{"compound": "ScCuS2", "space_group": "P3m1, no. 156", "method": "r²SCAN", "maximum longitudinal piezoelectric modulus e [C/m²]": 0.51, "maximum d33 over all directions [pC/N]": 4.9, "max. piezo charge constant d (shear mode) [pC/N]": 9.1, "abs(dh) [pC/N]": 1.5, "maximum longitudinal piezoelectric voltage coefficient g33* [mV m/N]": 28.1, "square of the maximum thickness-mode electromechanical coupling factor [%]": 1.0}
{"compound": "In7AlAs8", "space_group": "F-43m", "method": "r2SCAN+rVV10 and r2SCAN", "maximum longitudinal piezoelectric modulus e [C/m²]": 0.08, "maximum d33 over all directions [pC/N]": 0.9, "max. piezo charge constant d (shear mode) [pC/N]": 1.6, "abs(dh) [pC/N]": 0.0, "maximum longitudinal piezoelectric voltage coefficient g33* [mV m/N]": 7.2, "square of the maximum thickness-mode electromechanical coupling factor [%]": 0.0}
{"compound": "WGd2O6", "space_group": "P2_12_12_1, no. 19", "method": "r2SCAN and HSE06", "maximum longitudinal piezoelectric modulus e [C/m²]": 0.27, "maximum d33 over all directions [pC/N]": 2.3, "max. piezo charge constant d (shear mode) [pC/N]": 11.4, "abs(dh) [pC/N]": 0.0, "maximum longitudinal piezoelectric voltage coefficient g33* [mV m/N]": 13.5, "square of the maximum thickness-mode electromechanical coupling factor [%]": 0.2}
{"compound": "briartite (FeCu2GeS4)", "method": "r2SCAN and PBEsol+U", "maximum longitudinal piezoelectric modulus e [C/m²]": 0.01, "maximum d33 over all directions [pC/N]": 0.1, "max. piezo charge constant d (shear mode) [pC/N]": 1.3, "abs(dh) [pC/N]": 0.0, "maximum longitudinal piezoelectric voltage coefficient g33* [mV m/N]": 1.2, "square of the maximum thickness-mode electromechanical coupling factor [%]": 0.0}
{"compound": "SnCr2SrO6", "space_group": "R3, no. 146", "method": "r2SCAN+U and HSE06", "maximum longitudinal piezoelectric modulus e [C/m²]": 1.49, "maximum d33 over all directions [pC/N]": 7.2, "max. piezo charge constant d (shear mode) [pC/N]": 8.2, "abs(dh) [pC/N]": 5.0, "maximum longitudinal piezoelectric voltage coefficient g33* [mV m/N]": 54.7, "square of the maximum thickness-mode electromechanical coupling factor [%]": 7.1}
{"compound": "Mg2SiO4", "space_group": "Cmc2_1, no. 36", "method": "r²SCAN", "maximum longitudinal piezoelectric modulus e [C/m²]": 1.06, "maximum d33 over all directions [pC/N]": 3.3, "max. piezo charge constant d (shear mode) [pC/N]": 8.2, "abs(dh) [pC/N]": 4.5, "maximum longitudinal piezoelectric voltage coefficient g33* [mV m/N]": 27.8, "square of the maximum thickness-mode electromechanical coupling factor [%]": 2.4}
{"compound": "BiCrTiO6", "space_group": "P42nm", "method": "r2SCAN+U and HSE06", "maximum longitudinal piezoelectric modulus e [C/m²]": 0.78, "maximum d33 over all directions [pC/N]": 3.6, "max. piezo charge constant d (shear mode) [pC/N]": 8.2, "abs(dh) [pC/N]": 2.0, "maximum longitudinal piezoelectric voltage coefficient g33* [mV m/N]": 16.1, "square of the maximum thickness-mode electromechanical coupling factor [%]": 0.9}
{"compound": "Al6Ca4O13", "space_group": "I-43m, no. 217", "method": "r²SCAN", "maximum longitudinal piezoelectric modulus e [C/m²]": 0.39, "maximum d33 over all directions [pC/N]": 4.9, "max. piezo charge constant d (shear mode) [pC/N]": 8.5, "abs(dh) [pC/N]": 0.0, "maximum longitudinal piezoelectric voltage coefficient g33* [mV m/N]": 83.0, "square of the maximum thickness-mode electromechanical coupling factor [%]": 1.7}
{"compound": "Cd4TeSe2S", "space_group": "I-42m, no. 121", "method": "r2SCAN+rVV10 and r2SCAN", "maximum longitudinal piezoelectric modulus e [C/m²]": 0.24, "maximum d33 over all directions [pC/N]": 5.4, "max. piezo charge constant d (shear mode) [pC/N]": 9.7, "abs(dh) [pC/N]": 0.0, "maximum longitudinal piezoelectric voltage coefficient g33* [mV m/N]": 60.1, "square of the maximum thickness-mode electromechanical coupling factor [%]": 0.8}
{"compound": "HgCu2SiTe2S2", "space_group": "C2, no. 5", "method": "r²SCAN", "maximum longitudinal piezoelectric modulus e [C/m²]": 0.38, "maximum d33 over all directions [pC/N]": 3.9, "max. piezo charge constant d (shear mode) [pC/N]": 9.9, "abs(dh) [pC/N]": 3.5, "maximum longitudinal piezoelectric voltage coefficient g33* [mV m/N]": 28.9, "square of the maximum thickness-mode electromechanical coupling factor [%]": 1.0}
{"compound": "Ga4SbAs3", "space_group": "P-43m, no. 215", "method": "r2SCAN+rVV10 and r2SCAN", "maximum longitudinal piezoelectric modulus e [C/m²]": 0.28, "maximum d33 over all directions [pC/N]": 2.6, "max. piezo charge constant d (shear mode) [pC/N]": 4.4, "abs(dh) [pC/N]": 0.0, "maximum longitudinal piezoelectric voltage coefficient g33* [mV m/N]": 19.4, "square of the maximum thickness-mode electromechanical coupling factor [%]": 0.4}
{"compound": "BaTiSi3O9", "space_group": "P-6c2", "method": "r²SCAN", "maximum longitudinal piezoelectric modulus e [C/m²]": 0.01, "maximum d33 over all directions [pC/N]": 0.1, "max. piezo charge constant d (shear mode) [pC/N]": 0.2, "abs(dh) [pC/N]": 0.0, "maximum longitudinal piezoelectric voltage coefficient g33* [mV m/N]": 0.9, "square of the maximum thickness-mode electromechanical coupling factor [%]": 0.0}
{"compound": "SnHfMnO6", "space_group": "P4_2nm, no. 102", "method": "r2SCAN+U and HSE06", "maximum longitudinal piezoelectric modulus e [C/m²]": 0.13, "maximum d33 over all directions [pC/N]": 0.6, "max. piezo charge constant d (shear mode) [pC/N]": 0.9, "abs(dh) [pC/N]": 0.3, "maximum longitudinal piezoelectric voltage coefficient g33* [mV m/N]": 3.8, "square of the maximum thickness-mode electromechanical coupling factor [%]": 0.0}
{"compound": "ABW-type AlCsSiO4", "method": "r²SCAN", "maximum longitudinal piezoelectric modulus e [C/m²]": 0.22, "abs(dh) [pC/N]": 0.6, "square of the maximum thickness-mode electromechanical coupling factor [%]": 0.6, "largest thin-film piezoelectric coefficient e31,f [C/m²]": 0.35, "maximum harvesting FOM (e31,f)²/(ε_0ε_r) [GPa]": 1.9}
{"compound": "RbB3O5", "space_group": "P212121", "method": "r²SCAN", "maximum longitudinal piezoelectric modulus e [C/m²]": 0.16, "maximum d33 over all directions [pC/N]": 2.9, "max. piezo charge constant d (shear mode) [pC/N]": 9.5, "abs(dh) [pC/N]": 0.0, "maximum longitudinal piezoelectric voltage coefficient g33* [mV m/N]": 61.6, "square of the maximum thickness-mode electromechanical coupling factor [%]": 1.3}
{"compound": "VCrCa2O7", "space_group": "Cm, no. 8", "method": "r2SCAN+U and HSE06", "maximum longitudinal piezoelectric modulus e [C/m²]": 0.44, "maximum d33 over all directions [pC/N]": 5.0, "max. piezo charge constant d (shear mode) [pC/N]": 13.6, "abs(dh) [pC/N]": 1.0, "maximum longitudinal piezoelectric voltage coefficient g33* [mV m/N]": 55.7, "square of the maximum thickness-mode electromechanical coupling factor [%]": 1.5}
{"compound": "NiAsO3", "space_group": "P1", "method": "r2SCAN+U and HSE06", "maximum longitudinal piezoelectric modulus e [C/m²]": 1.27, "maximum d33 over all directions [pC/N]": 12.7, "max. piezo charge constant d (shear mode) [pC/N]": 19.6, "abs(dh) [pC/N]": 4.4, "maximum longitudinal piezoelectric voltage coefficient g33* [mV m/N]": 112, "square of the maximum thickness-mode electromechanical coupling factor [%]": 9.0}
{"compound": "Mg2TeSe", "space_group": "R3m, no. 160", "method": "r2SCAN+rVV10 and r2SCAN", "maximum longitudinal piezoelectric modulus e [C/m²]": 0.25, "maximum d33 over all directions [pC/N]": 5.2, "max. piezo charge constant d (shear mode) [pC/N]": 8.5, "abs(dh) [pC/N]": 0.5, "maximum longitudinal piezoelectric voltage coefficient g33* [mV m/N]": 81.7, "square of the maximum thickness-mode electromechanical coupling factor [%]": 1.3}
{"compound": "CuH10C10P2O2I", "space_group": "C2, no. 5", "method": "r2SCAN+rVV10 and r2SCAN", "maximum longitudinal piezoelectric modulus e [C/m²]": 0.11, "maximum d33 over all directions [pC/N]": 5.2, "abs(dh) [pC/N]": 3.1, "maximum longitudinal piezoelectric voltage coefficient g33* [mV m/N]": 139, "largest thin-film piezoelectric coefficient e31,f [C/m²]": 0.05, "maximum harvesting FOM (e31,f)²/(ε_0ε_r) [GPa]": 0.07}
{"compound": "Co2VScSb2", "space_group": "Pmn2_1, no. 31", "method": "r²SCAN", "maximum longitudinal piezoelectric modulus e [C/m²]": 1.44, "maximum d33 over all directions [pC/N]": 9.9, "max. piezo charge constant d (shear mode) [pC/N]": 17.8, "abs(dh) [pC/N]": 1.6, "maximum longitudinal piezoelectric voltage coefficient g33* [mV m/N]": 34.3, "square of the maximum thickness-mode electromechanical coupling factor [%]": 3.2}
{"compound": "MgTiRhAl", "space_group": "F-43m", "method": "r²SCAN", "maximum longitudinal piezoelectric modulus e [C/m²]": 0.32, "maximum d33 over all directions [pC/N]": 1.5, "max. piezo charge constant d (shear mode) [pC/N]": 2.6, "abs(dh) [pC/N]": 0.0, "maximum longitudinal piezoelectric voltage coefficient g33* [mV m/N]": 4.3, "square of the maximum thickness-mode electromechanical coupling factor [%]": 0.1}
{"compound": "In3AgP2Te2", "space_group": "P-4m2, no. 115", "method": "r2SCAN+rVV10 and r2SCAN", "maximum longitudinal piezoelectric modulus e [C/m²]": 0.06, "maximum d33 over all directions [pC/N]": 1.1, "max. piezo charge constant d (shear mode) [pC/N]": 2.9, "abs(dh) [pC/N]": 0.0, "maximum longitudinal piezoelectric voltage coefficient g33* [mV m/N]": 9.3, "square of the maximum thickness-mode electromechanical coupling factor [%]": 0.0}
{"compound": "ScGeSbO6", "space_group": "P4_2nm, no. 102", "method": "r²SCAN", "maximum longitudinal piezoelectric modulus e [C/m²]": 0.11, "maximum d33 over all directions [pC/N]": 0.5, "max. piezo charge constant d (shear mode) [pC/N]": 1.1, "abs(dh) [pC/N]": 0.2, "maximum longitudinal piezoelectric voltage coefficient g33* [mV m/N]": 3.7, "square of the maximum thickness-mode electromechanical coupling factor [%]": 0.0}
{"compound": "Fe3Ni2P6TeO24", "space_group": "R3, no. 146", "method": "r2SCAN+U and HSE06", "maximum longitudinal piezoelectric modulus e [C/m²]": 0.27, "maximum d33 over all directions [pC/N]": 1.6, "max. piezo charge constant d (shear mode) [pC/N]": 3.1, "abs(dh) [pC/N]": 2.0, "maximum longitudinal piezoelectric voltage coefficient g33* [mV m/N]": 17.8, "square of the maximum thickness-mode electromechanical coupling factor [%]": 0.6}
{"compound": "AlInZnTe4", "space_group": "I-4, no. 82", "method": "r2SCAN+rVV10 and r2SCAN", "maximum longitudinal piezoelectric modulus e [C/m²]": 0.15, "maximum d33 over all directions [pC/N]": 3.0, "max. piezo charge constant d (shear mode) [pC/N]": 7.3, "abs(dh) [pC/N]": 0.0, "maximum longitudinal piezoelectric voltage coefficient g33* [mV m/N]": 31.1, "square of the maximum thickness-mode electromechanical coupling factor [%]": 0.3}
{"compound": "BaMnO3", "space_group": "P63cm", "method": "r2SCAN+U and HSE06", "maximum longitudinal piezoelectric modulus e [C/m²]": 1.52, "maximum d33 over all directions [pC/N]": 7.4, "max. piezo charge constant d (shear mode) [pC/N]": 4.2, "abs(dh) [pC/N]": 10.5, "maximum longitudinal piezoelectric voltage coefficient g33* [mV m/N]": 17.9, "largest thin-film piezoelectric coefficient e31,f [C/m²]": 0.32}
{"compound": "ZnSrOS", "space_group": "Cmc2_1, no. 36", "method": "r²SCAN", "maximum longitudinal piezoelectric modulus e [C/m²]": 0.42, "maximum d33 over all directions [pC/N]": 6.8, "max. piezo charge constant d (shear mode) [pC/N]": 14.2, "abs(dh) [pC/N]": 3.0, "maximum longitudinal piezoelectric voltage coefficient g33* [mV m/N]": 79.3, "square of the maximum thickness-mode electromechanical coupling factor [%]": 2.2}
{"compound": "InScS2", "space_group": "R3m, no. 160", "method": "r²SCAN", "maximum longitudinal piezoelectric modulus e [C/m²]": 4.18, "maximum d33 over all directions [pC/N]": 40.0, "max. piezo charge constant d (shear mode) [pC/N]": 42.6, "abs(dh) [pC/N]": 59.9, "maximum longitudinal piezoelectric voltage coefficient g33* [mV m/N]": 43.5, "square of the maximum thickness-mode electromechanical coupling factor [%]": 13.3}
{"compound": "Ba3Pb2B3O9Cl", "space_group": "C222_1, no. 20", "method": "r²SCAN", "maximum longitudinal piezoelectric modulus e [C/m²]": 0.07, "maximum d33 over all directions [pC/N]": 0.9, "max. piezo charge constant d (shear mode) [pC/N]": 5.6, "abs(dh) [pC/N]": 0.0, "maximum longitudinal piezoelectric voltage coefficient g33* [mV m/N]": 7.1, "square of the maximum thickness-mode electromechanical coupling factor [%]": 0.0}
{"compound": "BiCa2Ba2AsO", "space_group": "I4mm, no. 107", "method": "r2SCAN+rVV10 and r2SCAN", "maximum longitudinal piezoelectric modulus e [C/m²]": 0.44, "maximum d33 over all directions [pC/N]": 7.6, "max. piezo charge constant d (shear mode) [pC/N]": 8.1, "abs(dh) [pC/N]": 1.2, "maximum longitudinal piezoelectric voltage coefficient g33* [mV m/N]": 42.3, "square of the maximum thickness-mode electromechanical coupling factor [%]": 1.4}
{"compound": "Bi6TiV2O16", "space_group": "C2", "method": "r²SCAN", "maximum longitudinal piezoelectric modulus e [C/m²]": 2.26, "maximum d33 over all directions [pC/N]": 25.1, "abs(dh) [pC/N]": 27.3, "maximum longitudinal piezoelectric voltage coefficient g33* [mV m/N]": 69.2, "square of the maximum thickness-mode electromechanical coupling factor [%]": 11.4, "largest thickness-shear coupling k² [%]": 11.1}
{"compound": "γ-FeO(OH)", "space_group": "Cmc21", "method": "r2SCAN+U+rVV10 and HSE06", "maximum longitudinal piezoelectric modulus e [C/m²]": 1.00, "maximum d33 over all directions [pC/N]": 6.5, "max. piezo charge constant d (shear mode) [pC/N]": 10.7, "abs(dh) [pC/N]": 6.6, "maximum longitudinal piezoelectric voltage coefficient g33* [mV m/N]": 61.2, "square of the maximum thickness-mode electromechanical coupling factor [%]": 5.3}